Simulation summary

When a (100) slab of InCd₂NaS₄ (#121) (6.0 Å film) is calculated with HISS (remark: doubtful: it includes the strain energy of another functional's geometry), the surface energy γ is 0.6 J/m2.
When an isolated sheet of ReWS₄ (#59) (3 layers) is calculated with r2SCAN, the calculated band gap is 0.0 eV.
We ran LDA on NiPtS₄ (#10) and found that its near-Fermi-level density of states (DOS, window half-width ≈ 0.2 eV) is 0.345 states/eV per atom.
We ran r2SCAN+SOC on a neutral Pd-on-Au antisite defect in Au₂Pd₃Pt (#123) (24-atom cell) and found that its near-Fermi-level density of states (DOS, window half-width ≈ 0.4 eV) is 1.075 states/eV per atom.
When P substituting for C (4-fold site) in Al6C3N2 (R-3m) (1 in 12) is calculated with PET-OMat-S (machine-learned potential), the substitution energy is 0.8 eV.
When a (110) slab of CuNiSc (#107) (9.0 Å film) is calculated with HSE06, the calculated band gap is 0.0 eV.
We ran PBEsol on Si substituting for As in Pa₃As₄ (#220) (1 in 16) and found that its substitution energy is 1.1 eV.
When C substituting for N (site 4 of 7) in ScGa3Al3N7 (R3m) (3.57% C) is calculated with HSE06, the calculated maximum gap around the Fermi energy is 1.861 eV and the calculated E_LUMO − E_HOMO is 0.000 eV.
When a slab model of the (0001) surface of Zn₆CuZr₂ (about 11 Å thick (on the ordered crystal's own axes), with Hg for the outermost Zn) is calculated with r2SCAN-L, the near-Fermi-level density of states (DOS, window half-width ≈ 0.2 eV) is 0.702 states/eV per atom.
We ran PBEsol on a (001) slab of AlCuV (#129) (8.4 Å film) and found that its calculated band gap is 0.0 eV.
We ran HSE06+D3(BJ) on an isolated sheet of HgCdTe₂ (#14) (2 layers) and found that its electron affinity χ is 4.2 eV.
We ran PBE0 on MnGa2S2Se2 (P1) and found that its calculated maximum gap around the Fermi energy is 3.478 eV, its calculated E_LUMO − E_HOMO is 3.478 eV and its maximum site-projected spin moment is 4.488 Bohr magnetons.
When N substituting for C in Y₂CS (#194) (1 in 8) is calculated with r2SCAN, the substitution energy is -2.6 eV.
We ran r2SCAN+SOC on the neutral Sr vacancy in Cu₂SrSe₂ (#164) (45-atom cell, from the pure elements) (remark: doubtful: it includes the strain energy of another functional's geometry) and found that its formation enthalpy is 4.0 eV.
We ran r2SCAN on Cd substituting for Zn in rock-salt ZnO (Fm-3m) (1 in 16) and found that its substitution energy is 1.1 eV.
We ran HSE06 on HfBaS₃ (#63) (remark: doubtful) and found that its m_h* (harmonic average over directions) is 0.503 m_0.